First-principles data

We ran r²SCAN+rVV10+SOC on Al$_\text{In}$ (12-fold site) in HfCoIn$_{5}$ (space group P4/mmm, #123) (1-in-20 replacement) and found that its substitution energy E$_{sub}$ is -0.1 eV.
When pseudobrookite-type aluminium titanate is calculated with MACE-MPA-0 (machine-learned potential), the average volume per atom is 10 Å3/atom.
When AgAu$_{2}$Sn (space group Cmc2$_{1}$, #36) is calculated with r²SCAN+SOC (remark: doubtful: it includes the strain energy of another functional's geometry), the formation enthalpy is 0.0 eV per atom.
When a film, in (11$\bar{2}$0) orientation, of HgGeS (approx. thickness 9 Å, Pb instead of the outermost Ge) is calculated with SOGGA, the E$_{vac}$ − E$_{CBM}$ is 3.5 eV.
We ran r²SCAN+rVV10 on neutral v$_\text{Sb}$ in Zr$_{5}$Sb$_{3}$S (space group P$\bar{3}$1m, #162) (54-atom supercell, referenced to the pure elements) and found that its formation enthalpy is 3.4 eV.
We ran DFT (r2SCAN) on LaY$_{5}$P$_{2}$As$_{4}$ (space group C2/m, #12) and found that its formation enthalpy is -1.8 eV per atom.
We ran PET-OMat-S (machine-learned potential) on vanadium substituting for Mo in MoCoGa (space group F$\bar{4}$3m, #216) (1-in-8 replacement) and found that its substitution energy E$_{sub}$ is -0.3 eV.
When YZr$_{3}$ (space group P6$_{3}$/mmc, #194) is calculated with SevenNet-l3i5 (machine-learned potential), the average volume per atom is 26 Å3/atom.
When K$_{2}$NaCdF$_{6}$ (100) (space group I4/m, #87) (9.0 Å slab) is calculated with DFT (r2SCAN), the nearest-neighbor distance averaged over all atoms is 2.220 Å, the film thickness (nucleus to nucleus) is 8.085 Å and the shortest nearest-neighbor distance is 2.047 Å.
When the (11-20) surface of InAl3N4 (space group R3m) (6.4 Å film) is calculated with HSEsol+SOC, the calculated electronic band gap is 2.5 eV.
We ran r²SCAN+SOC on neutral v$_\text{Ti}$ (6-fold site) in Ti$_{4}$C$_{3}$Bi (space group R$\bar{3}$m, #166) (32-atom supercell) and found that its density of states within about 0.4 eV of the Fermi energy is 0.467 states/eV per atom.
We ran r²SCAN+D3(BJ) on Lu$_\text{Sr}$ in SrCu$_{2}$O$_{3}$ (space group Cmmm, #65) (1-in-6 replacement) and found that its density of states within about 0.4 eV of the Fermi energy is 0.311 states/eV per atom.
When HfAu$_{5}$ (space group C2/m, #12) is calculated with DFT-PBEsol, the density of states within about 0.2 eV of the Fermi energy is 0.433 states/eV per atom, the G$_{H}$ is 36.19 GPa, the E$_{VRH}$ is 101.2 GPa, the Poisson's ratio (Voigt–Reuss–Hill average) is 0.399, the longitudinal wave velocity of the polycrystalline aggregate is 3.420 km/s and the polycrystalline transverse sound velocity is 1.403 km/s.
We ran HSE12 on Ag$_{4}$CuIn (space group Cm, #8) and found that its density of states within about 0.4 eV of the Fermi energy is 0.219 states/eV per atom.
We ran hybrid DFT (HSE06) on HfRhCuZn (space group F$\bar{4}$3m, #216) and found that its density of states within about 0.2 eV of the Fermi energy is 0.528 states/eV per atom and its mean Fermi velocity ⟨v$_{F}$⟩ is 5.604 10⁵ m/s.
We ran mBEEF on a nanosheet of TaW$_{2}$S$_{3}$Se$_{3}$ (space group Cm, #8) (N = 2 layers) (remark: doubtful) and found that its WF is 5.5 eV.
We ran DFT (r2SCAN) on Sn$_\text{Nb}$ in VNbO$_{4}$ (space group I$\bar{4}$m2, #119) (doped with 20% tin) and found that its unit-cell edge length a is 3.865 Å, its lattice parameter c is 9.803 Å, its average nearest-neighbor distance at the 6-coordinate dopant site is 2.044 Å and its relative change in mean atomic volume is 0.616 %.
We ran hybrid DFT (HSE06) on Ru$_{4}$NiSi$_{5}$ (100) (space group C2/m, #12) (5.9 Å slab) (remark: doubtful: it includes the strain energy of another functional's geometry) and found that its surface energy per unit area is 1.8 J/m2.
When BaAu$_{3}$Ge (100) (space group I4mm, #107) (7.1 Å slab) is calculated with AM05 (remark: doubtful: it includes the strain energy of another functional's geometry), the surface energy per unit area is 0.9 J/m2.
When Ga$_\text{Zn}$ (14-fold site) in Y$_{4}$FeZn$_{3}$ (space group P4/mmm, #123) (1-in-12 replacement) is calculated with DFT-PBEsol, the substitution energy E$_{sub}$ is -0.6 eV.
When CsReCl$_{6}$ (11$\bar{2}$0) (space group R$\bar{3}$, #148) (4.7 Å slab) is calculated with HSE12s, the net spin moment is 0.2 μB per atom.
When a film, in (110) orientation, of MgYAuCu (approx. thickness 7 Å, Li instead of the outermost Au) is calculated with optB88-vdW (remark: doubtful), the density of states within about 0.2 eV of the Fermi energy is 0.717 states/eV per atom.
When a neutral Bi interstitial in Pd6AgBi (space group P4/mmm) (32-atom cell) is calculated with DFT (r2SCAN), the greatest distance moved by any host atom is 1.042 Å.
We ran DFT (r2SCAN) on the (10-10) surface of Ta2AgAl3 (space group P63/mmc) (13.4 Å film) and found that its density of states within about 0.2 eV of the Fermi energy is 0.328 states/eV per atom.